Computed values

Crystal & System & Method & Remark & I–Ti bond length [Å] & Interatomic distance of the I-Hf bond (adsorbate to substrate) [Å] & Vertical distance above the highest heavy atom of the adsorbate-free surface [Å] \\
\hline
amorphous HfO2 with 6.7 OH groups/nm² & I atom (bonded to Ti, and to Hf of the surface) of intact adsorbed TiI4, at a coverage of 0.84/nm² & r2SCAN+rVV10 & one small patch, and a learned potential made the glass & 2.83 & 3.31 & -0.3 \\